a Si vacancy near the interface of nitrided SiO2 on the polar faces of 4H-SiC (3.8 Å into the 4H-SiC from interface 2, the C face, (000-1), of 4H-SiC against nitrided SiO2, at a site bonded to 4 C) was studied in HISS (remark: one site in one model; a metastable level in HSE06; the defect moves or rebonds away from this site; its rebonding leaves an atom further out short of a bond; the same calculation in HSE06 missed its lab check), where its thermodynamic transition level ε(+1/0) relative to the 4H-SiC valence band maximum equals 2.56 eV.